DFT results

monoclinic Nb2 Te3 (C2/m, #12); r²SCAN+rVV10; formation energy per atom: -0.54 eV per atom
Cu3SnS4 (I-42m); HSE06 hybrid DFT; net magnetization: 0.00 μ_B/atom
trigonal C1 N1 Zr6 (P-31c, #163), isolated Cu impurity; r2SCAN meta-GGA; enthalpy of solution of Cu: 0.66 eV; heat of solution of copper at its solubility limit: 1.26 eV; Cu impurity relaxation volume Ω<sub>rel</sub>: 10.2 Å³; enthalpy of solution at saturation relative to that from the pure element: 0.59 eV
orthorhombic Ag5 Ca6 Pt1 (Cmmm, #65); r2SCAN meta-GGA; modulus of rigidity (G): 17 GPa; Young's modulus: 44 GPa
monoclinic S32 Tc1 Ti15 (Cm, #8); r2SCAN meta-GGA; bulk elastic modulus: 50 GPa
SrPd2Ag3 (P6/mmm), (11-22) surface; r2SCAN meta-GGA; surface energy: 1.12 J/m²
rhombohedral Ca1 Ni4 O8 (R-3m, #166); r²SCAN+U+rVV10; particle elongation (Gibbs–Wulff construction): 1; ECS flatness: 1.07; mean surface energy of the equilibrium morphology: 1.15 J/m²; E<sub>form</sub> (5 nm NP): -1.125 eV per atom; equilibrium crystal shape (ECS) sphericity Ψ: 0.90
triclinic Cr8 Cu7 Mn1 O32 (P-1, #2); r²SCAN+U, from the elastic constants; compressional wave speed in the polycrystal: 5.67 km/s; transverse elastic wave velocity v<sub>t</sub> of the polycrystalline material: 3.07 km/s; θ<sub>D</sub> from the elastic constants C<sub>ij</sub>: 438 K
Mn5Ga2Sn (I4/mmm); r2SCAN meta-GGA (remark: the magnetic order is undecided); net magnetization: 0.00 μ_B/atom
tetragonal Al3 Si1 Sr1 (I4mm, #107), (112) face; RPBE; RPBE-calculated chlorine adsorption energy ΔE_Cl*: -1.775 eV
Cu2Ga2Te3S (C2), Cr on Cu's site; the study of a defect (r²SCAN+rVV10, against HSE06's band edges); E<sub>form</sub> (mid-gap Fermi level, growth conditions favoring the defect): 1.44 eV
tetragonal Li2 Ni1 O4 Sn1 (I-4m2, #119); r2SCAN meta-GGA; atomic volume: 9.5 Å3/atom
monoclinic Al2 In1 Sb3 (Cc, #9), (13-3) face; r²SCAN+rVV10; surface energy: 0.69 J/m²
monoclinic B3 O9 Rb1 Zn4 (P2/c, #13); derived from the study of a defect (r²SCAN, against HSE06's band edges), and from the study of self-trapping (r²SCAN, with the carrier's self-interaction removed); reaction energy for replacement of a hole by a proton: -1.07 eV
triclinic Ag8 B7 C32 Ir1 N32 (P1, #1); r2SCAN meta-GGA; atomic volume: 17.8 Å3/atom
NbZn2Ga (P4/mmm); r²SCAN+rVV10; crystallographic density D<sub>x</sub>: 8.22 g/cm³; energy relative to competing phases: -24 meV atom⁻¹; cohesion energy: 3.62 eV per atom; total density of states (TDOS) at E<sub>F</sub>: 0.20 per eV per atom
cubic Cu6 Se8 V1 W1 (F-43m, #216); r²SCAN+rVV10; maximum atomic magnetic moment μ<sub>max</sub>: 0.95 Bohr magnetons; μ<sub>0M</sub>: 0.03 T; E(lowest non-FM order) − E(FM): 8 meV per magnetic atom
tetragonal Bi1 Ga2 Se4 (P4/nnc, #126); the study of doping limits (r²SCAN+rVV10, against HSE06's band edges); E<sub>C</sub> − E<sub>F</sub> at the n-type doping limit: 0.66 eV
monoclinic F7 In1 Sr2 (P2<sub>1</sub>/c, #14); r2SCAN meta-GGA; crystallographic density D<sub>x</sub>: 5.04 g/cm³; energy relative to competing phases: -28 meV atom⁻¹; cohesion energy: 4.92 eV per atom
monoclinic Os1 P1 S1 (P2<sub>1</sub>/c, #14); r²SCAN+rVV10; calculated VBM–CBM gap: 1.08 eV
orthorhombic Fe1 Si1 Zr1 (Pnma, #62), (101) face; r2SCAN meta-GGA; r2SCAN molecular adsorption energy of H<sub>2</sub>: -0.35 eV
rhombohedral Al1 Fe6 Ge1 (R-3m, #166); r2SCAN meta-GGA; crystallographic density D<sub>x</sub>: 7.51 g/cm³; energy relative to competing phases: 50 meV atom⁻¹; cohesion energy: 4.51 eV per atom; total density of states (TDOS) at E<sub>F</sub>: 0.92 per eV per atom
trigonal Mn1 S2 Zn1 (P3m1, #156); r²SCAN+rVV10; net magnetization: 0.00 μ_B/atom
SrCu (P63/mmc); r²SCAN+rVV10; crystallographic density D<sub>x</sub>: 4.10 g/cm³; energy relative to competing phases: -25 meV atom⁻¹; cohesion energy: 3.09 eV per atom; total density of states (TDOS) at E<sub>F</sub>: 0.50 per eV per atom